DFT results

formula & space group & case & method & result \\
\hline
RhPt3Si8 & Pm-3m & (110)-oriented surface & r2SCAN & γ_surf 1.22 J m⁻² \\
Cu3TaTe4 & P-43m & - & HSE06 & calculated band gap 1.72 eV \\
VNiSi & Pnma & (112)-oriented surface & r2SCAN & γ_surf 2.29 J m⁻² \\
CaCuIn5 & P4/mmm & - & r2SCAN & mean E_vac for a set of vacancies 0.52 eV \\